First-principles data

Crystal, Symmetry, Case, Functional, Remark, Quadrupole coupling eQVzz/h of ¹⁷O [MHz]
HfO2 (hafnia), #29, "(Mg_Hf + V_O) complex, charge +1, spin 1/2, on the O site with 3 Hf at a mean 2.10 Å, about C1 symmetry, nucleus: O with 1 Mg at 2.06 Å and 3 Hf at 2.10 to 2.21 Å, 2.86 Å from the atom with the most spin", DD-PBE0 on HSE06 geometries, "this charge is never the stable one; the electron may be partly the host's own; the sign means little, as η is near 1", 1.25